* CoKO3Rb (space group P2_1/m, no. 11): r2SCAN+U distance to the next valence band of its spin 0.27 eV
* LiMnO4V (space group Cmcm, no. 63): r2SCAN+U distance to the next valence band of its spin 0.00 eV
* GeO6RuTl (space group P312, no. 149): r2SCAN distance to the next valence band of its spin 0.21 eV
* MnMoO6Sr2 (space group P1, no. 1): r2SCAN+U distance to the next valence band of its spin 0.43 eV
* AlFeO3 (space group R-3, no. 148): r2SCAN+U distance to the next valence band of its spin 0.00 eV
* CoCs5O2Te (space group P4/mmm, no. 123): r2SCAN+rVV10 distance to the next valence band of its spin 0.04 eV
* Ba4MoO12Sn3 (space group I4/mmm, no. 139): r2SCAN+U distance to the next valence band of its spin 0.00 eV
* Ir2O7Sr3 (space group P2/c, no. 13): r2SCAN distance to the next valence band of its spin 0.00 eV
* Tl3Bi2NpTe6 (space group C2/m): r2SCAN+rVV10 distance to the next valence band of its spin 0.32 eV
* Br6CdCs2Cu (space group I4/mmm, no. 139): r2SCAN+rVV10 distance to the next valence band of its spin 0.23 eV
* Bi2O6Ru (space group C2/m, no. 12): r2SCAN distance to the next valence band of its spin 0.09 eV
* Ag2O4Sb (space group P4_122, no. 91): r2SCAN distance to the next valence band of its spin 0.00 eV
* CoF6ScTl (space group C2/m, no. 12): r2SCAN+U distance to the next valence band of its spin 0.06 eV
* Nd2NiO4 (space group I4/mmm): r2SCAN+U distance to the next valence band of its spin 0.68 eV
* FeH2O10P2V (space group P-1, no. 2): r2SCAN+U distance to the next valence band of its spin 0.00 eV
* La3MoO7 (space group P2_12_12_1, no. 19): r2SCAN+U distance to the next valence band of its spin 0.00 eV